First-principles data

Crystal; System; Method; Remark; new carbon–aluminum bond length in the product [Å]
fluorinated α-phase Al2O3(0001) with 15.3 F per square nanometre; ligand transfer F* + Al(CH3)3 → CH3* + AlF(CH3)2, which hands CH3 to a top Al atom (originally bonded to 3 O and 3 F), simulation cell with a 1.37 nm² cross-section parallel to the surface; r²SCAN+rVV10; "a surface atom is also pulled from its site; the product has a lower form"; 1.91